[PBE] orthorhombic HfTi3S7O (Amm2): average distance from S to its 3 nearest neighbors = 2.478 Å
[PBE+D3(BJ)] monoclinic NbSnSeS3 (Pm): average distance from S to its 3 nearest neighbors = 2.547 Å, average distance from Se to its 3 nearest neighbors = 2.676 Å
[PBE+D3(BJ)] In3Sb3SeS8 (Cm): average distance from S to its 3 nearest neighbors = 2.664 Å
[r2SCAN+rVV10] monoclinic ordered WTe0.75S0.25Se (Pm): average distance from S to its 3 nearest neighbors = 2.414 Å, average distance from Te to its 3 nearest neighbors = 2.723 Å
[PBEsol] Mn2S3O (Pmn21) (remark: not the ground state): average distance from S to its 3 nearest neighbors = 2.289 Å
[PBEsol] monoclinic ordered GaAlSe2.5S0.5 (Cm): average distance from S to its 3 nearest neighbors = 2.444 Å, average distance from Se to its 3 nearest neighbors = 2.486 Å
[PBE] monoclinic Sb2STe2 (P21/m): average distance from S to its 3 nearest neighbors = 2.707 Å
[PBE+D3(BJ)] monoclinic ordered W0.75Mo0.25SO (Cm): average distance from S to its 3 nearest neighbors = 2.405 Å, average distance from O to its 3 nearest neighbors = 2.057 Å